CuVTeSe (Pmm2) by WC => net magnetization 0.50 μ_B/atom
AlCoNi₂ (R3m) by PBE (remark: doubtful) => net magnetization 0.50 μ_B/atom